Formula & System & Method & Remark & Relative weight of the specified vibration in the band [%] \\
\hline
a-SiO$_2$ with 4.1 surface OH sites per nm² & band of the rock of CH3 bonded to Si (the higher in wavenumber of 2 such; 2 modes per cell) at the reacting site after the step O-H* + SiMe3(OEt) → O-SiMe2(OEt)* + CH4, 1.5 nm² cell & r2SCAN+rVV10 & one small patch, and a learned potential made the glass; the product may have lower forms & 62 \\